Computed values

formula, symmetry, system, method, result
Ta6Te3S, Amm2, "ε_[010] = -1%, uniaxial", HISS+SOC, average DOS within approximately ±0.2 eV of the Fermi level 0.420 states/eV per atom
Ta2Li, P21/m, at a pressure of 20 GPa, MS-PBEl, average DOS within approximately ±0.2 eV of the Fermi level 0.776 states/eV per atom
SnGe5Si2, Cmm2, +3% (001) biaxial strain, PBEsol, average DOS within approximately ±0.2 eV of the Fermi level 0.043 states/eV per atom; E_strain 15.05 meV atom⁻¹; mean in-plane stress σ_∥ (positive = tensile) 3.276 GPa
ScTa5, Cmmm, -, revTPSS, average DOS within approximately ±0.2 eV of the Fermi level 1.465 states/eV per atom
Sr2AgCd, Amm2, on the lattice of Sr2AgZn, rVV10, average DOS within approximately ±0.2 eV of the Fermi level 0.655 states/eV per atom; mean magnitude of the group velocity on the Fermi surface 4.310 10⁵ m/s
RhHf, Pm-3m, -, AM05, average DOS within approximately ±0.2 eV of the Fermi level 0.890 states/eV per atom; mean magnitude of the group velocity on the Fermi surface 5.703 10⁵ m/s
LaPdMnGe2, I-4m2, -, PBEsol, average DOS within approximately ±0.2 eV of the Fermi level 0.510 states/eV per atom; spin polarisation in the vicinity of the Fermi level -1.41 %; Hill shear modulus 51.07 GPa; VRH-averaged elastic modulus E 132.2 GPa; single-crystal elastic constant C11 175.6 GPa; single-crystal elastic constant C12 59.29 GPa
HfTiRuN3, I4mm, -, r2SCAN+SOC, average DOS within approximately ±0.2 eV of the Fermi level 0.237 states/eV per atom
HfV4W, F-43m, -, r2SCAN, average DOS within approximately ±0.2 eV of the Fermi level 1.597 states/eV per atom; polarization-averaged intraband plasma energy 2.609 eV; ρ_0λ averaged over transport directions 10.82 10⁻¹⁶ Ω m²
YPd2Ge2, I4/mmm, -, r2SCAN+rVV10, average DOS within approximately ±0.2 eV of the Fermi level 0.486 states/eV per atom
Mg2Pd2Sn, Immm, in the unit cell of Mg2Pd2Ga, PBEsol, average DOS within approximately ±0.2 eV of the Fermi level 0.386 states/eV per atom
Ag8In, I4/mmm, -, LAK, average DOS within approximately ±0.2 eV of the Fermi level 0.270 states/eV per atom